Compound & Symmetry & Functional & Remark & Result \\
\hline
MnHgSSe & Cm, no. 8 & TASK & not the ground state & largest local magnetic moment (spin contribution) 4.560 μ_B \\
In5As4Sb & I-4, no. 82 & PET-OMat-S (machine-learned potential) & - & ΔHf -0.2 eV per atom \\